Computed values

methylated amorphous SiO2 (a model of SiOCH), with 2.8 Si-CH3 and 1.4 OH per nm², MoO2Cl2 adsorbed on a full inhibitor layer of bis(dimethylamino)dimethylsilane (bound by SiMe2(NMe2)2 + H* → SiC4H12N* + C2H7N; 0.7 per nm²), 1.45 nm² cell, gas at 10 Pa; transition-state theory on optB88-vdW//r2SCAN+rVV10 (remark: not checked against measurements; one patch of a glass that a learned potential made; the slab may have a lower form; with estimated vibrations); base-10 logarithm of the equilibrium fractional coverage of the intact adsorbate at 400 °C, without reactions -8.6